{"compound": "Ta3Nb3Cd3Ag", "space_group": "Amm2", "method": "r2SCAN meta-GGA", "volume [Å³ per atom]": 18.7}